First-principles data

Crystal; Symmetry; Case; Method; Remark; Result
BaIn2Sb; P4mm; neutral Sb monovacancy, 32-site supercell, all Δμ = 0 relative to the elemental phases; DFT (LDA); doubtful: it includes the strain energy of another functional's geometry; E_form 2.0 eV
Ti3Co5Al2; P4/mmm; (1 1 0) face, 8.2-Å-thick slab; r²SCAN+rVV10; doubtful; "D(E) averaged from about 0.2 eV below to about 0.2 eV above E_F 0.518 states/eV per atom; spin polarisation of the electronic states near the Fermi level 11.28 %; largest local magnetic moment (spin contribution) 1.333 μ_B"